Computed values

added chlorine atom in amorphous Ti42C17N41, in one cell, at the highest saddle of the easiest endless path, with nearby atoms Ti 2.21, Ti 2.30, Ti 2.33, C 2.36 Å away, without zero-point energy
functional: PBEsol on rescaled r2SCAN geometries
remark: not checked against measurements; an unconverged hop may be higher; for H in metallic glasses such barriers are mostly above the measured ones; a learned potential made the glass
activation energy of permeation (per atom, from Cl2 gas): 2.40 eV

an extra H atom in amorphous Ta75Si25, in one cell, at the highest saddle of the easiest endless path, with nearby atoms Ta 1.84, Ta 1.86, Ta 1.86 Å away, without zero-point energy
functional: PBEsol on rescaled r2SCAN geometries
remark: the same calculation in r2SCAN missed its lab check on diffusion barriers; for H in metallic glasses such barriers are mostly above the measured ones; a learned potential made the glass
activation energy of permeation (per atom, from H2 gas): 0.01 eV
activation energy of diffusion: 0.65 eV